Calculated properties

- rhombohedral La₂Ni₁₅Au₂ in R3̄m, no. 166: r2SCAN ΔHf -0.1 eV per atom
- rhombohedral NaBa₃OsO₆ in R3̄c, no. 167: r2SCAN shifted to the HSE06 gap photon energy at which the direct absorption coefficient reaches 1 μm⁻¹ 2.79 eV, calculated absorption edge offset above Eg 0.02 eV, photon energy at which the direct absorption coefficient reaches 10 μm⁻¹ 2.88 eV, coefficient of direct absorption for 589 nm light 0.00 per μm, photovoltaic efficiency limit of a 0.5 μm film from direct optical transitions 4.5 %
- monoclinic C₆H₅F₄NO₃S in P2₁/c, no. 14: r2SCAN+rVV10 ΔHf -0.7 eV per atom
- Ba2Zn4Sn3Bi in P-4m2: r2SCAN (ρλ)_max (worst transport axis) 143 ×10⁻¹⁶ Ω m²
- orthorhombic NbCrNi₆ in Pmm2, no. 25: r2SCAN ΔHf -0.1 eV per atom
- Zr4Ni3Pd in Pmm2: r2SCAN Zr 4d PDOS per atom integrated over occupied states 3.1, centre of gravity of the occupied Zr 4d states with respect to the Fermi energy -2.25 eV, Ni 3d PDOS per atom integrated over occupied states 8.8, centre of gravity of the occupied Ni 3d states with respect to the Fermi energy -2.35 eV, Pd 4d PDOS per atom integrated over occupied states 9.1, centre of gravity of the occupied Pd 4d states with respect to the Fermi energy -4.33 eV
- monoclinic Na₂CeUS₄ in P2/m, no. 10: r2SCAN S 3p PDOS per atom integrated over occupied states 4.8, band center ε_3p − E_VBM of occupied S states -3.81 eV
- V2Ga in Pnma: r2SCAN shortest V–Ga bond length 2.50 angstrom, nearest-neighbour V–V distance 2.62 angstrom
- orthorhombic La₆Cu₂Au in Immm, no. 71: r2SCAN D(EF) with spin-orbit interaction 1.02 per eV per atom
- orthorhombic La₃YIn in Cmcm, no. 63: r2SCAN elastic tensor component C11 54.5 GPa, elastic tensor component C12 31.5 GPa, elastic tensor component C13 22.4 GPa, elastic tensor component C22 53.5 GPa, elastic tensor component C23 21.1 GPa, elastic tensor component C33 59.3 GPa
- trigonal GdMgCuAs₂ in P3m1, no. 156: r2SCAN effective mass of electrons 0.62 m₀
- monoclinic Ca₅CuO₆ in C2/m, no. 12: r2SCAN electron effective mass mn* (density of states) 16 m₀, effective density of states in the conduction band at room temperature 1.6e+21 cm^-3, ΔE to next CB (same spin) 2.92 eV, hole mass 11 m₀, hole density-of-states effective mass 11 m₀, Nv at room temperature 9.7e+20 cm^-3